Computed values

formula; symmetry; method; mixing energy relative to Y₂Se₃ and Y₂S₃ in the C2/c structure [meV atom⁻¹]
Y₂SeS₂; C2/c; r2SCAN+SOC; -8.682